Simulation summary

Formula & Symmetry & System & Theory & Result \\
\hline
bromellite (BeO) & - & ε_[11-20] = +2%, uniaxial & Tersoff (force field) & E_strained − E_unstrained 4.007 meV per atom; uniaxial stress σ (positive in tension) 8.666 GPa \\
scandium gallium nitride Sc3GaN4 & Cmmm & -1.5% (010) biaxial strain, out-of-plane dimension fixed & PET-OMAD-S (machine-learned potential) & E_strained − E_unstrained 8.101 meV per atom; mean in-plane stress (negative in compression) -8.415 GPa \\